We ran LDA on TiPt₃S₃Te₄Se [#8] (ε_biax = +1.6% in the (100) plane) and found that its density of states within about 0.4 eV of the Fermi level is 0.329 states/eV per atom.
We ran r2SCAN+rVV10 on Si7C6Ge [R3m] (at 2 GPa) and found that its change in volume is -4.559 %.